{"formula": "Hf3SSe5", "sg": "Cm", "xc": "evGW0@r2SCAN", "calculated electronic band gap [eV]": 1.34}
{"formula": "Sn2Pd3Sc2", "sg": "R3m", "case": "(11-20) slab, slab thickness = 6.8 Å", "xc": "r²SCAN", "surface energy [J m-2]": 1.28}